DFT results

Within r²SCAN, O₇PbPt₃ (R3̄) is found to have a volume of 15.2 Å3/atom.
Within r2SCAN+U, FeMnO₃ (C2/m) is found to have a volume of 11.3 Å3/atom.